Formula  Space group  Case  Theory  Remark  Result  experimental value
GaAlO3  R32  -  DFT-r2SCAN  doubtful: it includes the strain energy of another functional's geometry  formation enthalpy -2.7 eV atom⁻¹  -
zircon-type lutetium(III) phosphate (110) surface  -  4.8 Å slab  DFT-r2SCAN  -  theoretical electronic band gap 4.9 eV  bulk LuPO4 (I41/amd): band gap 8.27 eV (approximate)
Pt3Au  Pm-3m, no. 221  -  EAM (force field)  -  incompressibility 173 GPa  -
3R-WS2  R3m  sheet, 4 layers  r2SCAN+D3(BJ)-ATM  doubtful  electron affinity (EA) 4.0 eV  -
LuSc2N3  P-3m1  (10-10) surface, 11.2 Å film  DFT-PBEsol  -  workfunction 3.6 eV  -
Ti3MoAl8  Imm2  neutral Ti-on-Al antisite (site 1 of 8), 24-atom cell, from the pure elements  vdW-DF-cx  doubtful: it includes the strain energy of another functional's geometry  ΔE_f 0.0 eV  -
B12AsP  R3m  neutral B-on-P antisite, 56-atom cell, from the pure elements  DFT-r2SCAN  -  ΔE_f 4.6 eV  -
NbW2MoSe8  P3m1  I substituting for Se (site 4 of 8), 1 in 24  GFN1-xTB (tight binding)  -  N(E) within ~0.4 eV of E_F 0.327 states/eV per atom  -
ordered HgSe0.5S0.5  P-4m2, no. 115  -  r2SCAN+D3(BJ)  -  ΔE_mix vs. F-43m HgSe and F-43m HgS 4.691 meV per atom  -
Fe3CoPtNi  P3m1, no. 156  neutral Ni-site vacancy, supercell of 36 atoms  DFT (LDA)  -  N(E) within ~0.4 eV of E_F 1.037 states/eV per atom; spin polarization near the Fermi level -9.37 %; net spin magnetic moment per cell 58.11 Bohr magnetons; largest atomic spin magnetic moment 2.626 Bohr magnetons  -
Mo6AlSi  Pm-3, no. 200  neutral Al-site vacancy, supercell of 32 atoms  DFT-PBE  -  N(E) within ~0.4 eV of E_F 0.479 states/eV per atom  -
rhombohedral elemental bismuth (11-20) surface  R-3m, no. 166  11.3 Å slab  DFT-PBEsol  -  E_surf 0.4 J m-2  Bi (phase not stated): mean surface energy 0.55 J/m² (523 K)
hexagonal tungsten mononitride (11-20) surface  P-6m2, no. 187  8.6 Å slab  DFT-PBE  -  E_surf 1.6 J m-2  -
Ta2O5  Cmmm  (010) surface, 19.5 Å film  DFT-PBE  doubtful: it includes the strain energy of another functional's geometry  E_surf 0.6 J m-2  -
Sr4Hf2ZrNbO12  I4/mmm, no. 139  -  MACE-MPA-0 (machine-learned potential)  -  formation enthalpy -3.3 eV atom⁻¹  -
WMo2ReSe8  Imm2, no. 44  substitutional P impurity at the Se site (site 3 of 4), dopant: P, 12.5%  r2SCAN+D3(BJ)  doubtful: the average over energy may be far from the value at the Fermi level itself, and can even change the other way  N(E) within ~0.4 eV of E_F 0.336 states/eV per atom  -
Hf4NiP  P4/mcc, no. 124  -  DFT-PBEsol  -  formation enthalpy -0.7 eV atom⁻¹  -
stannite copper cadmium tin selenide  -  neutral Cd-on-Sn antisite, supercell of 32 atoms  DFT-PBE  -  theoretical largest energy gap near the Fermi level 0.389 eV; theoretical energy separation between the highest filled and lowest empty states 0.000 eV  undoped Cu2CdSnSe4 (stannite, I-42m): band gap 0.94 eV (300 K, direct, average or recommended value)
Ga5PAs2Sb2  R3m  (11-20) surface, 6.2 Å film  HSE03  -  electron affinity (EA) 4.6 eV  -
CoSi2 (cobalt disilicide)  P-3m1, no. 164  (11-20) slab, 4.2 Å slab  DFT (LDA)  doubtful: it includes the strain energy of another functional's geometry  E_surf 1.7 J m-2  -
LiP5  Pna2_1, no. 33  -  DFT-PBE  -  formation enthalpy -0.2 eV atom⁻¹  -
ZrO2 (zirconium(IV) oxide)  P4_2/nmc, no. 137  (100) slab, 3.6 Å slab  HSE06@PBE  -  ionization potential 7.3 eV  -
CoFe (10-10) surface  R-3m, no. 166  3.6 Å slab  DFT-PBEsol  -  mean distance to the closest neighbouring atom 2.380 Å; extent of the slab's atomic coordinates along the surface normal 2.236 Å; minimum interatomic distance 2.364 Å  -
KCrP2S7  C2  neutral S interstitial, 33-atom cell  r2SCAN+rVV10  -  net spin magnetic moment per cell 9 Bohr magnetons; largest atomic spin magnetic moment 2.706 Bohr magnetons  -
Cd2HfSiO6  Cm, no. 8  -  DFT-r2SCAN  -  theoretical electronic band gap 2.4 eV  -
BaZnAsF  P4/nmm, no. 129  neutral As-site vacancy, 32 atoms per supercell, pure elements as reference  PET-OMat-S (machine-learned potential)  -  ΔE_f 2.2 eV  -
TiTaGe2Si2 (110) surface  F222, no. 22  6.3 Å slab  SevenNet-l3i5 (machine-learned potential)  -  E_surf 1.6 J m-2  -
Ru3Al2Si  P-3m1  -  DFT (LDA)  doubtful: it includes the strain energy of another functional's geometry  ΔE_mix vs. Pm-3m RuAl and Pm-3m RuSi -58.36 meV per atom  -
B31 manganese monophosphide (001) surface  -  11.7 Å slab  DFT-PBE  -  net magnetization 0.9 μ_B/atom  -
Co2GaSn (110) surface  P4/mmm, no. 123  4.3 Å slab  DFT-PBE  -  theoretical electronic band gap 0.0 eV  -
NaMnP  P4/nmm, no. 129  substitutional S impurity at the P site, dopant: S, 25%  DFT-PBE  -  lattice parameter a 3.727 Å; c-axis length 7.195 Å; ⟨d_NN⟩ (dopant site, 4-fold coordination) 2.309 Å; atomic volume change ΔΩ/Ω_0 0.054 %  -
MoPt2 (001) surface  Immm, no. 71  4.1 Å slab  r2SCAN+rVV10  -  workfunction 5.8 eV  -